Task: estimate the r²SCAN+rVV10 result for a gain peak (mostly the antisymmetric deformation of CH3 bonded to N) in the infrared difference spectrum (after less before, reacting groups only, field normal to the surface, 20 cm-1 line width) of the step Hf-O-H* + SiH(NMe2)3 → Hf-O-SiH(NMe2)2* + HNMe2 (earlier: HfCl4 binds at O-H and loses Cl as HCl, then H2O replaces the grafted group's Cl with OH, releasing HCl (three times)) on SiO2(101) (α-cristobalite, 4.9 single silanols/nm²) (1.6 nm² cell) (remark: such values missed their lab check in r2SCAN+rVV10; the product may have lower forms).
Answer: harmonic wavenumber 1487 cm-1